β-Ga2O3 (C2/m), Au on Ga's site, on the Ga site with 6 O neighbours at a mean 2.00 Å, net spin 1 μB at charge -1 and 0 μB at charge -2 by hybrid DFT (HSE06) (remark: it has rearranged away from the named sites) → mass-weighted displacement ΔQ between charge states -1 and -2 14.52 amu^½ Å, largest atomic displacement between the -1 and -2 charge states 0.99 Å